Simulation summary

| compound | system | method | remark | result |
|---|---|---|---|---|
| monoclinic (P21/c) Hf0.25Zr0.75O2 with Ti on 3.12% of the cation sites | stress-free, one quasi-random Zr24Hf7TiO64 cell | HSE06 on r²SCAN+rVV10 geometries | not checked against measurements | calculated energy gap (counting any defect levels) 4.67 eV |
| wurtzite ZnO with Li on 25% of the cation sites and In on 25% of the cation sites | stress-free, one quasi-random Zn24Li12In12O48 cell, uniform polarization reversal through the layered hexagonal structure | HSE06 on r²SCAN+rVV10 geometries | - | calculated energy gap (at the transition state) 1.79 eV |
| AlInS3 quintuple layer of α-In2Se3 type (S-In-S-Al-S from the top) | relaxed from a polar starting structure with the fourfold-coordinated metal at the bottom and the sixfold-coordinated one on top | PBEsol | not checked against measurements; another form is lower than the polar one | calculated energy gap 1.59 eV |
| Al/H co-substituted polar orthorhombic Hf0.5Zr0.5O2, Al at 6.25% of the cation sublattice and H at 3.12% of the anion sublattice | fully relaxed Hf15Zr15Al2O62H2 supercell, one special quasi-random structure | PBEsol | not checked against measurements | calculated energy gap (counting any defect levels) 3.91 eV |
| (Si, Ce)-codoped t-HfO2 (P42/nmc) with dopants on 3.12% and 3.12% of cation sites, respectively | fully relaxed Hf30SiCeO64 supercell, one special quasi-random structure | r2SCAN | not checked against measurements; the tetragonal cell is distorted, and is tetragonal only on average | calculated energy gap (counting any defect levels) 2.45 eV |
| wurtzite AlN with 4.17% Sr and 4.17% Hf on the cation sublattice | cell relaxed to zero stress, single Al44Sr2Hf2N48 SQS, all units switched together via the layered hexagonal phase | HSE06 on r²SCAN+rVV10 geometries | - | calculated energy gap (at the transition state) 3.84 eV |
| polar o-HfO2 co-doped on the cation sublattice with Ca (3.12%) and Mo (3.12%) | fully relaxed, one Hf30CaMoO64 SQS, uniform shift-across (SA) switching path through Pbcm, O passing through the cation planes | HSE06 on r²SCAN+rVV10 geometries | - | calculated energy gap (at the transition state) 3.06 eV |
| lutetium-doped wurtzite GaN (33.3% of cation sites) | (0001) film, ε_xx = ε_yy = 0%, single SQS cell (Ga32Lu16N48), lowest unconstrained switching pathway found, 48 f.u. switched | HSE06 on r²SCAN+rVV10 geometries | - | calculated energy gap (at the transition state) 2.87 eV |
| layered hexagonal (held flat) AlN with Mg on 8.33% of the cation sites and Hf on 8.33% of the cation sites | clamped to the wurtzite phase's (0001) plane at -2% biaxial strain, one quasi-random Al40Mg4Hf4N48 cell | PBEsol | the same calculation in HSE06 missed its lab check | calculated energy gap (counting any defect levels) 1.92 eV |
| Ruddlesden-Popper Ba4Ti3O10 | (001) film at +2% biaxial strain, space group Fmm2 | DD-PBE0 on r²SCAN+rVV10 geometries | not checked against measurements | calculated energy gap 4.19 eV |
| (Ca, Ti) co-doped layered hexagonal GaN with 8.33% Ca and 8.33% Ti on the cation sites, layers held flat | epitaxial constraint: wurtzite-phase (0001), biaxial strain +2%, single quasirandom configuration, Ga40Ca4Ti4N48 | HSE06 on r²SCAN+rVV10 geometries | this method missed its lab check | calculated energy gap (counting any defect levels) 2.69 eV |
| wurtzite AlN with 8.33% Sr and 8.33% Sn on the cation sublattice | stress-free, one Al40Sr4Sn4N48 SQS, most favourable unconstrained ferroelectric reversal path identified in a cell of 48 f.u. | HSE06 on r²SCAN+rVV10 geometries | - | calculated energy gap (at the transition state) 2.78 eV |
| perovskite BaZrO3 supercell of 8 formula units with 1 Zr replaced by Zn and another 2 by Nb | lowest in energy of the arrangements tried, relaxed to σ_ij = 0, P4/m space group | r²SCAN+rVV10 | not checked against measurements; its symmetry isn't settled | calculated energy gap 2.54 eV |
| (Li, Ta)-codoped GaN in the rocksalt structure (4.17% and 4.17% of cation sites, respectively) | fully relaxed Ga44Li2Ta2N48 supercell, one special quasi-random structure | HSE06 on r²SCAN+rVV10 geometries | this method missed its lab check | calculated energy gap (counting any defect levels) 2.07 eV |
| B1 MgO in which 2 Mg atoms are replaced by Nb and 6 more by Li, in 16 formula units | lowest arrangement found, stress-free, space group Fmmm | PBEsol | not checked against measurements | calculated energy gap 3.19 eV |
| orthorhombic (oIII, Pca2_1) Hf0.5Zr0.5O2 with 1.56% of its oxygen sites left vacant without charge compensation | ε = -2% (biaxial), (111) film, Hf16Zr16O63 SQS supercell, uniform P reversal, oxygen moving across the cation planes via a Pbcm structure | HSE06 on r²SCAN+rVV10 geometries | - | calculated energy gap (at the transition state) 2.85 eV |
| layered hexagonal (held flat) GaN with Zn on 8.33% of the cation sites and Zr on 8.33% of the cation sites | clamped to the wurtzite phase's (0001) plane at 0% biaxial strain, one quasi-random Ga40Zn4Zr4N48 cell | r²SCAN+rVV10 | the same calculation in HSE06 missed its lab check | calculated energy gap (counting any defect levels) 1.94 eV |
| (Y, Mo)-codoped t-HfO2 (P42/nmc) with dopants on 6.25% and 3.12% of cation sites, respectively | fully relaxed Hf29Y2MoO64 supercell, one special quasi-random structure | HSE06 | not checked against measurements; the tetragonal cell is distorted, and is tetragonal only on average | calculated energy gap (counting any defect levels) 3.95 eV |
| wurtzite Al0.75Sc0.25N with C on 4.17% of the anion sites and O on 4.17% of the anion sites | stress-free, one quasi-random Al36Sc12C2N44O2 cell, lowest unconstrained path found for polarization reversal in 48 formula units | HSE06 on r²SCAN+rVV10 geometries | - | calculated energy gap (at the transition state) 3.70 eV |
| polar o-ZrO2 co-doped on the cation sublattice with Al (3.12%) and V (3.12%) | fully relaxed, one Zr30AlVO64 SQS, uniform shift-across (SA) switching path through Pbcm, O passing through the cation planes | HSE06 on r²SCAN+rVV10 geometries | - | calculated energy gap (at the transition state) 3.12 eV |
| perovskite BaZrO3 with 1 Mg for Zr and 2 Nb for Zr in 8 formula units | lowest arrangement found, stress-free, space group P4/m | PBEsol | not checked against measurements | calculated energy gap 2.68 eV |
| wurtzite Zn0.67Mg0.33O doped with Ge (4.17% of cation sites), charge-compensated by cation vacancies (4.17% of cation sites) | fully relaxed Zn28Mg16Ge2O48 supercell, one special quasi-random structure | HSE06 on r²SCAN+rVV10 geometries | this method missed its lab check | calculated energy gap (counting any defect levels) 2.86 eV |
| HfO2:La (Pca2₁, 6.25% cation-site substitution, 1.56% of O sites vacant for charge balance) | epitaxial constraint: polar phase (001), biaxial strain -1%, orientation of lowest energy for this phase, 1 SQS, Hf30La2O63 | PBEsol | not checked against measurements | calculated energy gap (counting any defect levels) 3.52 eV |
| bilayer van der Waals heterostructure of CdCl2 on GaSe with parallel AbbA CaB stacking | site letters run upward, cations lowercase and anions uppercase, layers constrained to equal in-plane lattice constants | optB86b-vdW | not checked against measurements | calculated energy gap 1.64 eV |
| (Ca, Si) co-doped layered hexagonal Al0.67Sc0.33N with 2.08% Ca and 2.08% Si on the cation sites, layers held flat | fully relaxed Al30Sc16SiCaN48 supercell, one special quasi-random structure | HSE06 on r²SCAN+rVV10 geometries | this method missed its lab check | calculated energy gap (counting any defect levels) 2.82 eV |
| Pca2₁ ZrO2 with 6.25% Ce on the cation sites | (001) epitaxial film, +2% biaxial strain, alloy modeled by one Zr30Ce2O64 SQS | PBEsol | not checked against measurements | calculated energy gap (counting any defect levels) 2.01 eV |
| perovskite compound NaTaO3 | orthorhombic Pnma film, (110) epitaxy, isotropic in-plane strain -2% | HSE06 on r²SCAN+rVV10 geometries | not checked against measurements | calculated energy gap 4.36 eV |
| rock salt ZnO with Si on 4.17% of the cation sites and compensating vacancies on 4.17% of the cation sites | stress-free, one quasi-random Zn44Si2O48 cell | LDA | the same calculation in HSE06 missed its lab check | calculated energy gap (counting any defect levels) 1.30 eV |
| polar orthorhombic (Pca21) Hf0.5Zr0.5O2 with N on 3.12% of the anion sites and compensating vacancies on 1.56% of the O sites | (001) film at 0% biaxial strain, one quasi-random Hf16Zr16O61N2 cell, uniform polarization reversal through the tetragonal structure | HSE06 on r²SCAN+rVV10 geometries | the tetragonal structure is distorted | calculated energy gap (at the transition state) 4.87 eV |
| bilayer of PtSSe (S-Pt-Se from the bottom) on PtSSe (Se-Pt-S from the bottom) in AcB AcB stacking | bottom-up stacking notation, uppercase anions | HSE06 on r²SCAN+rVV10 geometries | not checked against measurements | calculated energy gap 1.20 eV |
| ZnO:Na (rock salt, 8.33 cation% Na, 4.17% of O sites vacant for charge compensation) | fully relaxed Zn44Na4O46 supercell, one special quasi-random structure | r²SCAN+rVV10 | the same calculation in HSE06 missed its lab check | calculated energy gap (counting any defect levels) 1.28 eV |
| polar orthorhombic ZrO2 (Pca2₁) with N on 3.12% of anion sites, charge-compensated by vacancies on 1.56% of O sites | (001) orientation, +2% equibiaxial strain, Zr32O61N2 simulation cell, homogeneous P reversal via Pbcm, O traversing the metal-ion planes | HSE06 on r²SCAN+rVV10 geometries | - | calculated energy gap (at the transition state) 3.71 eV |